an O vacancy in amorphous In-Ga-Zn oxide (In:Ga:Zn = 4:2:3), Fermi level at the conduction band minimum, against ½O2 by HISS (remark: a learned potential made the glass; not checked against measurements; some of its traps are shallow in r2SCAN, and may ionise in a larger cell) → standard deviation of the formation energy over sites, charge state 0 0.38 eV
Cl on O's site in amorphous In-Zn oxide (In:Zn = 5:1), Fermi level at the conduction band minimum, against ½Cl2 and ½O2 by DFT (r2SCAN) (remark: a learned potential made the glass; not checked against measurements; some sites trap no further electrons) → standard deviation of the formation energy over sites, charge state +1 0.23 eV
interstitial H in amorphous InGaZnO4 (cooled at 3 K/ps), Fermi level at the conduction band minimum, against ½H2 by hybrid DFT (HSE06) (remark: a learned potential made the glass; not checked against measurements; some of its traps are shallow in r2SCAN, and may ionise in a larger cell) → standard deviation of the formation energy over sites, charge state -1 0.32 eV
substitutional N on the O site in amorphous Ga-Zn-O (Ga:Zn = 1:5), Fermi level at the conduction band minimum, against ½N2 and ½O2 by hybrid DFT (HSE06) (remark: a learned potential made the glass; not checked against measurements, and a related check on crystals missed; a single hole may be bound too weakly) → standard deviation of the formation energy over sites, charge state 0 0.18 eV